TiSe (space group P63/mmc) (ε = +1% along [0001], all other strain components zero) was studied in LDA, where its computed band gap equals 0.00 eV.
FePt2Ni (space group P4/mmm) (-2.25% axial strain in the [001] direction) was studied in PBEsol, where its computed band gap equals 0.00 eV.
Zn4O3S (space group I-42m) (pressure: 12 GPa) was studied in LDA (VWN), where its computed band gap equals 0.91 eV.
Co2P2O7 (space group C2/m) was studied in r²SCAN, where its computed band gap equals 1.49 eV.
Within HSE06, CrAsSiO (space group P4/nmm) is found to have a computed band gap of 0.00 eV.
Within PBEsol, Ba2Mg2O2SeTe (space group P3m1) is found to have a computed band gap of 2.05 eV.
ScCoIr2B2 (space group Cccm) (biaxially strained by +2% in the (010) plane) was studied in r2SCAN+SOC, where its computed band gap equals 0.00 eV.
ordered Cd0.25Zn0.75S0.75Te0.25 (space group P3m1) was studied in DD-r2SCANH, where its computed band gap equals 1.57 eV.